Calculated properties

1. the gas-phase oxidative addition CuCp + CH3OH → CuH(CH3O)Cp: CCSD(T)//ωB97X-D3(BJ) (remark: the same calculation in ωB97M-V missed its lab check on activation energies; its basis overbinds saddles with such heavy atoms, so the barrier is probably too low) activation enthalpy ΔH‡ at 298 K for the singlet pathway from isolated reactants 48.7 kJ/mol
2. the gas-phase protolysis Mo((CH3)3CN)2Cl2 + CH3OH → Mo((CH3)3CN)2(CH3O)Cl + HCl: ωB97M-V//ωB97X-D3(BJ) (remark: this method missed its lab check on activation energies; the saddle lies below the separated products) activation enthalpy ΔH‡ at 298 K for the singlet pathway from isolated reactants 29.8 kJ/mol
3. reaction of RuCl4 with HCOOH to form Ru(HCOO)Cl3 and HCl in the gas phase: PW6B95-D3(BJ)//ωB97X-D3(BJ) (remark: the same calculation in ωB97M-V missed its lab check on activation energies; a ground state's spin is unsure) activation enthalpy ΔH‡ at 298 K for the singlet pathway from isolated reactants 45.7 kJ/mol
4. reaction of Pt(CH3)(OH)(CO)2 with H2O to form Pt(OH)2(CO)2 and CH4 in the gas phase: CCSD(T)//ωB97X-D3(BJ) (remark: the same calculation in ωB97M-V missed its lab check on activation energies; its basis overbinds saddles with such heavy atoms, so the barrier is probably too low) activation enthalpy ΔH‡ at 298 K for the singlet pathway from isolated reactants 212.5 kJ/mol
5. reaction of GeH4 with (CH3)3CNH2 to form GeH3NHC(CH3)3 and H2 in the gas phase: PW6B95-D3(BJ)//ωB97X-D3(BJ) (remark: the same calculation in ωB97M-V missed its lab check on activation energies) activation enthalpy ΔH‡ at 298 K for the singlet pathway from isolated reactants 192.9 kJ/mol
6. the gas-phase protolysis BBr(OCH3)2 + CH3OH → B(OCH3)3 + HBr: ωB97M-V//ωB97X-D3(BJ) (remark: this method missed its lab check on activation energies) activation enthalpy ΔH‡ at 298 K for the singlet pathway from isolated reactants 0.5 kJ/mol
7. gas-phase abstraction Mo(PhMe)2 + CH3 → Mo(cyclo[C(CH2)CHCHCHCHCH])(PhMe) + CH4: ωB97M-V//ωB97X-D3(BJ) (remark: this method missed its lab check on activation energies) ΔH‡ (298 K, doublet path, vs. separated reactants) 50.0 kJ/mol
8. gas-phase protolysis Ru(CH3)Cp(CO)2 + HCl → Ru(CH3)Cl(CO)2 + CpH: ωB97M-V//ωB97X-D3(BJ) (ωB97X-V for some structures) (remark: this method missed its lab check on activation energies; part of the path wasn't followed, so the barrier may be higher) activation enthalpy ΔH‡ at 298 K for the singlet pathway from isolated reactants 130.0 kJ/mol
9. reaction of SiBr2F2 with HF to form SiBrF3 and HBr in the gas phase: CCSD(T)//ωB97X-D3(BJ) (remark: the same calculation in ωB97M-V missed its lab check on activation energies; its basis overbinds saddles with such heavy atoms, so the barrier is probably too low) activation enthalpy ΔH‡ at 298 K for the singlet pathway from isolated reactants 113.3 kJ/mol
10. the gas-phase ligand exchange WH2Br3 + SiH4 → WH3Br2 + SiH3Br: PBE0-D3(BJ)//ωB97X-D3(BJ) (remark: not checked against measurements; strong spin-orbit coupling is left out) ΔH‡ (298 K, doublet path, vs. separated reactants) 50.1 kJ/mol
11. gas-phase ligand exchange AlH(CH3)2 + Si(CH3)3(N(CH3)2) → AlH(N(CH3)2)(CH3) + Si(CH3)4: PBE0-D3(BJ)//ωB97X-D3(BJ) (remark: not checked against measurements) activation enthalpy ΔH‡ at 298 K for the singlet pathway from isolated reactants 51.0 kJ/mol
12. metathesis reaction AlH(C2H5)2 + SiH4 → AlH2(C2H5) + SiH3CH2CH3 in the gas phase: PW6B95-D3(BJ)//ωB97X-D3(BJ) (remark: not checked against measurements) activation enthalpy ΔH‡ at 298 K for the singlet pathway from isolated reactants 72.9 kJ/mol